Computed values

* wurtzite GaN (space group P63mc), S on N's site next to a vacancy of Ga, charge 0, spin 1, about C1 symmetry, nucleus: Ga with 4 N at 1.93 to 1.96 Å, 1.93 Å from the atom with the most spin, the lower in isotropic coupling's size of 2 such: r2SCAN on HSE06 geometries ⁶⁹Ga quadrupolar coupling constant CQ 11.1 MHz, spin-up minus spin-down electron count in the atom's Voronoi cell -0.006 electrons